DFT results

At the rev-vdW-DF2 level, Mo(NH<sub>2</sub>)Cl<sub>4</sub>* → Mo(NH<sub>2</sub>)Cl<sub>3</sub>* + Cl* on the Mo/N-terminated β-Mo<sub>2</sub>N(001) surface (remark: this method puts whole depositions too far uphill) shows a reaction energy at infinite separation of the adsorbed species of -0.70 eV.

At the r2SCAN meta-GGA level, an In atom (bonded to 5 O; 3.42 Å from the defect) at an O vacancy (charge 0; the missing O was bonded to 1 In, 1 Ga and 1 Zn; nearest metals Ga at 1.4 Å, Zn at 1.6 Å, In at 2.4 Å, Ga at 3.1 Å and In at 3.4 Å) in amorphous 1:3:2 indium-gallium-zinc oxide (remark: such values missed their lab check, which had only other elements; a learned potential made the glass) shows a ¹¹⁵In quadrupole coupling C_Q (eQV_zz/h) of -266 MHz and a η<sub>Q</sub> of 0.64.

According to ωB97M-V//r2SCAN+rVV10, the reaction HfBr2* + F* + HBr(g) → HfBr3* + HF(g) at a top Hf atom (originally bonded to 5 F and 1 O) on a-HfO<sub>2</sub> with 6.7 F/nm² (lateral cell area of 1.19 nm²) (remark: not checked against measurements; a state may be metastable; one patch of a glass that a learned potential made; the surface is metastable, as it has a lower form) has a reaction energy of the ligand's uptake of 0.25 eV.

At the BEEF-vdW on rev-vdW-DF2 geometries level, an ordered monolayer of the carboxylic acid C13H10O2 (R-COOH → RCOO* + H*, R = biphenyl-4-yl, H* on a surface anion) on adsorbate-free Cu<sub>2</sub>O(111) (grafting density 3.23 molecules/nm², 1 per simulation cell) (remark: this kind of calculation missed its lab check; such changes were mostly too negative; a non-stoichiometric surface may be more stable; protons moved, so the layer isn't quite the equation's product; includes a rearrangement of the surface) shows a ΔWF upon coating (vacuum-level offset, band bending not included) of -1.50 eV.

According to HSE06 hybrid DFT, Ta on W's site in free-standing monolayer WSSe (Janus 2H) (remark: such sites, shapes and spins missed their lab check) has a minimum Ta–S distance for defect charge +1 of 2.43 Å, a Bader net charge on tantalum in charge state +1 of 1.79 e, a N_↑ − N_↓ (q = 0) of 1 μ_B, a minimum Ta–S distance for defect charge 0 of 2.42 Å, a Bader net charge on tantalum in charge state 0 of 1.77 e and a N_↑ − N_↓ (q = -1) of 0.0 μ_B.

At the ωB97M-V with measured sublimation enthalpies level, the reaction Ru(C6H6)(tmm)(g) + 8 O3(g) → Ru(s) + C6H6(g) + 4 CO2(g) + 3 H2(g) + 8 O2(g) (tmm: trimethylenemethane) (remark: this method missed its lab check) shows a reaction enthalpy at 298 K of -33.71 eV.

At the HSE06+rVV10 on r2SCAN+rVV10 geometries level, single Ga atom on suspended graphene with a hexavacancy (one C6 ring missing) whose 6 rim atoms are each saturated with one H (remark: not checked against measurements) shows a cross-layer diffusion barrier starting at the landing site of 1.88 eV.

At the DD-r2SCAN level, a N<sub>O</sub> center in InGaZnO<sub>4</sub> (P2/m) (ordered cations, at the O site with nearest neighbours 2 Ga + 2 Zn (d<sub>avg</sub> = 1.99 Å), spin moment 2 μB in the +3 charge state and 1 μB in the +2 charge state) (remark: one charge is never the lowest (negative U); the spin is unsure; an unsure charge correction) shows a charge-state transition level (2+/3+) referenced to the VBM of 1.66 eV and a charge-state transition level (2+/3+) under the CBM of 2.43 eV.

According to r2SCAN ΔSCF on r2SCAN+rVV10 geometries, an N atom (in C9H24HfN3; bonded to 2 C and Hf; one of 2 alike) of the adsorbed product of the step N-H* + Hf(NEtMe)4 → N-Hf(NEtMe)3* + HNEtMe on low-cristobalite SiO<sub>2</sub>(101) covered with NH<sub>2</sub> at an areal density of 4.9 nm⁻² (0.61 nm⁻² coverage) (remark: not checked against measurements; one of several forms of this termination; the surface is metastable, as it has a lower form; the product may have lower forms) has a ΔBE(N 1s) relative to N bonded to 2 C and 1 Hf in Hf(NEtMe)4(g) of -1.09 eV, a N 1s initial-state shift vs. N bonded to 2 C and Hf in TEMAHf vapor of -0.62 eV and a N 1s core-level shift (final-state part only) vs. N bonded to 2 C and Hf in gas-phase tetrakis(ethylmethylamino)hafnium of -0.47 eV.

According to HISS, O vacancy in the vicinity of the a-InGa<sub>3</sub>Zn<sub>2</sub>O<sub>8</sub>/a-Al<sub>2</sub>O<sub>3</sub> interface (5.2 Å into the amorphous Al2O3 from interface 1, total charge +2, reaction: H in the O vacancy + H on a nearby anion → the vacancy + H2) (remark: one path at one site in one model; the H2 is bound to the site; the products have a lower arrangement; not checked against measurements) has a reverse barrier of 0.08 eV.

At the r2SCAN+rVV10 level, RuCp2 adsorbed on β-Si3N4(0001) with 6.0 F and 6.0 NH per nm² (coverage 0.67 per nm², intact) shows a slab deformation energy of 0.01 eV, a distortion energy of the adsorbate, E<sub>dist</sub>,ads of 0.03 eV, an interaction term of the adsorption energy, with adsorbate and surface in their deformed geometries of -0.58 eV and an E<sub>ads</sub>,nl (nonlocal dispersion part of the adsorption energy) of -0.44 eV.

At the r2SCAN-D4//PBE0-D3(BJ) level, the gas-phase reaction SiBr2Cl2 → SiBrCl2 + Br shows a Δ<sub>r</sub>H(298 K) of 362.9 kJ mol⁻¹.

According to dielectric-dependent range-separated hybrid r2SCAN, substitutional defect Si_W in an unsupported WSi<sub>2</sub>N<sub>4</sub> sheet one monolayer thick (remark: such values missed their lab check) has a charge-state transition level (2-/-) referenced to the VBM of 2.31 eV, a charge-state transition level (2-/-) under the CBM of 0.95 eV and a vacuum-referenced (-1/-2) charge transition level of -3.48 eV.

At the a collision-limit estimate on ωB97M-V//PBE0-D3(BJ) with Lindemann falloff level, the gas-phase reaction RuOF4 → RuF4 + O (remark: not checked against measurements; the products need a change of spin) shows an upper-limit log10 k (k in s⁻¹) at 300 °C with 100 Pa of N<sub>2</sub> as bath gas of -11.4.

According to r2SCAN+rVV10//rev-vdW-DF2, COOH* dissociation to CO<sub>2</sub>* + H* on the NiAl(110) surface exposing both Al and Ni (remark: the same calculation in rev-vdW-DF2 missed its lab check) has an activation energy from the adsorbed reactant of 0.95 eV.

According to DD-PBE0 on HSE06 geometries, a C<sub>Al</sub> center in w-AlN (charge 0, spin 1/2, about Cs symmetry, nucleus: Al with 4 N at 1.87 to 1.94 Å, 2.62 Å from the atom with the most spin, mean of 2 alike) has an aluminum-27 nuclear quadrupole coupling eQV_zz/h of 3.94 MHz and a Voronoi atomic spin population ρ of 0.028 electrons.